DFT results

gas-phase dissociation SiCl2(OiPr) → SiCl(OiPr) + Cl by B2GP-PLYP-D3(BJ)//ωB97X-D3(BJ) (remark: not checked against measurements) -> bond dissociation energy at 0 K 2.69 eV
gas-phase dissociation Al(NMe2)3 → Al(NMe2)2 + NMe2 by PBE0-D3(BJ)//ωB97X-D3(BJ) (remark: not checked against measurements) -> bond dissociation energy at 0 K 3.74 eV
removal of one fluorine atom from an isolated NiOF molecule to leave NiO by ωB97M-V//ωB97X-D3(BJ) (remark: not checked against measurements; the double hybrid and the other functionals disagree) -> bond dissociation energy at 0 K 4.51 eV
gas-phase dissociation CoCl2(PMe3) → CoCl(PMe3) + Cl by r²SCAN-D4//ωB97X-D3(BJ) (remark: not checked against measurements) -> bond dissociation energy at 0 K 3.59 eV
gas-phase dissociation Al(allyl)3 → Al(allyl)2 + allyl by ωB97M-V//ωB97X-D3(BJ) (remark: not checked against measurements) -> bond dissociation energy at 0 K 2.84 eV
the gas-phase dissociation Sn(hmds)2 → Sn(hmds) + hmds, hmds: bis(trimethylsilyl)amido by PBE0-D3(BJ)//ωB97X-D3(BJ) (remark: not checked against measurements) -> bond dissociation energy at 0 K 3.27 eV
the gas-phase dissociation MoCpMe(CO) → MoCp(CO) + CH3 by r²SCAN-D4//ωB97X-D3(BJ) (remark: not checked against measurements; a ground state's spin is unsure) -> bond dissociation energy at 0 K 2.38 eV
removal of one bromine atom from an isolated RuClBr2 molecule to leave RuClBr by r²SCAN-D4//ωB97X-D3(BJ) (remark: not checked against measurements) -> bond dissociation energy at 0 K 2.37 eV